DFT results

compound	symmetry	case	method	remark	result
molybdenum hemicarbide	Pbcn, #60	vacancy-assisted copper migration, on Mo's site, paired with a vacancy of Mo, axes a < c < b	PBEsol on r²SCAN geometries	not checked against measurements; activation energies built on it missed their lab check	energy barrier for migration parallel to [001] 2.92 eV; upper estimate of the hopping barrier for two-dimensional migration within the (010) plane 2.95 eV; upper bound on the barrier to 3D long-range migration, Em 3.03 eV; highest saddle-point energy for solute jumps, relative to the most stable solute–vacancy pair 1.10 eV
conversion of cyclo[C(CH2CH3)(SiH)CHCHCHCH]* to cyclo[C(CH2CH3)(Si)CHCHCHCH]* + H* over IrSi(011) (Si-terminated, axes chosen so that b < a < c)	-	-	rev-vdW-DF2	this method missed its lab check	barrier height from the adsorbed reactant to the transition state 0.28 eV
the aqueous reaction H2O2 + GeCl(OH)3 → HCl + Ge(OH)3(OOH)	-	undissociated molecules at 1 mol/L in pure water, no explicit solvent	ωB97M-V/C-PCM//B3LYP-D4	checked against only a few measurements	ΔG at 25 °C 42.3 kJ/mol
one added water molecule (whole or as two hydroxyls) in amorphous In-Zn oxide (In:Zn = 1:5)	-	-	HISS	a learned potential made the glass; not checked against measurements, and a related check on crystals missed	standard deviation over sites beside voids of the energy as two hydroxyls less that as the whole molecule 0.15 eV
aqueous cleavage of the Ge-N bond of Ge(OH)3-NHGeH3 (a cluster model of germanium oxynitride) by H3PO4	-	3 further explicit waters, etchant at 1 mol/L, associative path	r²SCAN-D4/SMD//B3LYP-D4	this method missed its lab check	complexation free energy at 25 °C (reactant complex minus separated reactants) -13.7 kJ/mol; Gibbs energy of activation Δ‡G for TS1 measured from the isolated reactants (formation of the Ge-O bond, 25 °C) -4.9 kJ/mol; ΔG(INT) vs. separated reactants (adduct, 25 °C) -38.0 kJ/mol; G(TS2) − G(separated reactants) for the Ge–N bond-breaking step at 25 °C 6.7 kJ/mol; relative Gibbs energy of the post-reaction complex (25 °C, separated reactants as zero) -45.5 kJ/mol
atomic O adsorbed on amorphous Si3N4 with 4.3 F and 4.3 NH per nm²	-	coverage 0.86 per nm²	r²SCAN+rVV10	one small patch, and a learned potential made the glass; the surface is metastable, as it has a lower form; a bond of the surface opens	energy cost of deforming the surface to its adsorbed geometry 3.09 eV; adsorbate-slab interaction energy, excluding deformation energies -8.69 eV; E_ads,nl (nonlocal dispersion part of the adsorption energy) -0.06 eV; adsorption-induced change in zero-point energy 0.12 eV; highest harmonic ν̃ of the adsorbate 1095 cm-1
clean Ru(0001) surface	-	reaction Hf(NO3)4 → HfN4O12* (with its ring open) at a full inhibitor layer of aniline (bound by aniline → C6H6N* + ½ H2; 1.9 per nm²), less one molecule per cell,, 1.57 nm² cell	rev-vdW-DF2//r²SCAN+rVV10	not checked against measurements; from a constrained structure, not a true saddle	ΔETS (vs. separated reactants) -3.38 eV
clean Cu(111) surface	-	methoxo(methyl)bis(methylcyclopentadienyl)hafnium adsorbed on a full inhibitor layer of butanethiol (bound by BuSH → C4H9S* + ½ H2; 6.1 per nm²), 1.48 nm² cell, gas at 10 Pa	transition-state theory on rev-vdW-DF2//r²SCAN+rVV10	not checked against measurements; with estimated vibrations	lg θeq for molecular adsorption at 250 °C, with no reactions considered -10.9